Simulation summary

β-N4Si3 (space group P63/m), B-on-Si substitution adjacent to a B-on-Si substitution, charge -1, spin 1/2, about Cs symmetry, nucleus: N with 1 B at 1.59 Å and 2 Si at 1.73 Å, 2.65 Å from the atom with the most spin, mean of 2 alike; r2SCAN on HSE06 geometries (remark: in a test radical the isotropic part was over 25% off the all-electron value); isotropic ¹⁴N hfcc: 3.37 MHz; dipolar hyperfine coupling T of ¹⁴N (A∥ = A_iso + 2T): 1.27 MHz
wurtzite GaN, Co interstitial, charge +1, spin 1, about C3v symmetry, nucleus: N with 4 Ga at 1.94 to 2.06 Å and 1 Co at 2.13 Å, 2.13 Å from the atom with the most spin, mean of 3 alike; DD-PBE0 on HSE06 geometries; isotropic ¹⁴N hfcc: 6.18 MHz; dipolar hyperfine coupling T of ¹⁴N (A∥ = A_iso + 2T): 0.91 MHz; ¹⁴N nuclear quadrupole coupling constant: 0.62 MHz; net spin within the atom's Voronoi cell: 0.014 electrons
wurtzite AlN (space group P63mc), interstitial H next to interstitial N, charge -1, spin 1/2, about Cs symmetry, nucleus: N with 4 Al at 1.76 to 1.94 Å and 1 N at 2.00 Å, part of the defect and with the most spin; HSE06 (remark: this charge is never the stable one); isotropic ¹⁴N hfcc: 30.6 MHz; dipolar hyperfine coupling T of ¹⁴N (A∥ = A_iso + 2T): 32.4 MHz; ¹⁴N nuclear quadrupole coupling constant: 3.46 MHz; electric field gradient asymmetry parameter: 0.14; net spin within the atom's Voronoi cell: 0.576 electrons; spin-up minus spin-down s occupation in the atom's PAW sphere: 0.019 electrons